Q: What does r²SCAN+rVV10 give for a surface Al atom (bonded to 3 Al, and to 2 F of the adsorbate; 1.3 Å above the adsorbate-free surface's top heavy atom) beside the adsorbed product of the step MoF6 → MoF5* + F* on clean Al(111) (areal coverage of 0.91 per square nanometer) (remark: the product may have lower forms)?
A: The shortest Al–Al bond length is 2.67 Å, the longest Al-Al bond distance is 2.99 Å, the length of the shortest aluminum–fluorine bond to the adsorbate is 1.76 Å and the largest Al(surface)–F(adsorbate) bond distance is 1.82 Å.